First-principles data

2H-WS2 in P63/mmc, Y on W's site by r2SCAN+rVV10 → net atomic charge of Y from Bader analysis, defect charge state -2 1.70 e, net atomic charge of Y from Bader analysis, defect charge state -3 1.67 e
zinc oxide, Y incorporated on the Zn sublattice by r²SCAN → net atomic charge of Y from Bader analysis, defect charge state +1 2.16 e